{"formula": "TaHCl2 + Cl⁻ channel of DEA to gaseous TaHCl3", "xc": "B2GP-PLYP-D3(BJ)//ωB97X-D3(BJ)", "remark": "not checked against measurements", "0 K thermochemical limit for the reaction [eV]": 1.13}
{"formula": "gas-phase dissociative electron attachment e⁻ + SnMe(CF3) → SnMe + CF3⁻", "xc": "ωB97M-V//ωB97X-D3(BJ)", "remark": "not checked against measurements", "0 K thermochemical limit for the reaction [eV]": 0.69}
{"formula": "gas-phase dissociative ionization e⁻ + IrCp(OH2) → Ir(OH2)⁺ + Cp + 2 e⁻", "xc": "ωB97M-V//ωB97X-D3(BJ)", "remark": "not checked against measurements; includes a large, rough spin-orbit shift; a ground state's spin is unsure", "0 K thermochemical limit for the reaction [eV]": 10.52}
{"formula": "gas-phase dissociative electron attachment e⁻ + S(OH)(OiPr) → S(OiPr)⁻ + OH", "xc": "ωB97M-V//ωB97X-D3(BJ)", "remark": "not checked against measurements", "0 K thermochemical limit for the reaction [eV]": 1.48}
{"formula": "the gas-phase dissociative electron attachment e⁻ + CHFCl2 → CFCl2 + H⁻", "xc": "CCSD(T)//ωB97X-D3(BJ)", "remark": "not checked against measurements", "0 K thermochemical limit for the reaction [eV]": 3.43}
{"formula": "e + H3PO3 → H + PO(OH)2+ + 2e (dissociative ionization, gas phase)", "case": "parent molecule: phosphonic acid", "xc": "CCSD(T)//ωB97X-D3(BJ)", "remark": "not checked against measurements", "0 K thermochemical limit for the reaction [eV]": 12.03}
{"formula": "e + InH2I → I + InH2+ + 2e (dissociative ionization, gas phase)", "xc": "PBE0-D3(BJ)//ωB97X-D3(BJ)", "remark": "not checked against measurements", "0 K thermochemical limit for the reaction [eV]": 9.77}
{"formula": "e + GeH2(PH3) → H + GeH(PH3)+ + 2e (dissociative ionization, gas phase)", "xc": "ωB97M-V//ωB97X-D3(BJ)", "remark": "not checked against measurements", "0 K thermochemical limit for the reaction [eV]": 9.60}